compound & space group & functional & remark & E$_{form}$ [eV/atom] \\
\hline
Hf$_{6}$C$_{3}$N & C2, No. 5 & HSE06 & - & -1.0 \\
Ga$_{3}$In$_{3}$AsSb$_{5}$ & Pmm2, No. 25 & TPSS & doubtful: it includes the strain energy of another functional's geometry & 0.0 \\
InPS$_{3}$ & Immm, No. 71 & r²SCAN & - & -0.3 \\
AlCoRhMn & P$\bar{4}$2m, No. 111 & LDA & - & -0.4 \\